Task: estimate the r2SCAN+rVV10 result for the indium gallium neptunium chloride In$_2$GaNpCl$_6$ [R3].
Answer: heat of formation -1.49 eV per atom

Task: estimate the r2SCAN result for the magnesium palladium phosphide Mg$_2$Pd$_6$P [Immm].
Answer: heat of formation -0.61 eV per atom

Task: estimate the r2SCAN+rVV10 result for hydrogen (H) [P6$_3$/mmc].
Answer: heat of formation 0.00 eV per atom

Q: What does r2SCAN+rVV10 give for SnAs$_2$Se$_4$ [R-3m]?
A: The heat of formation is -0.17 eV per atom.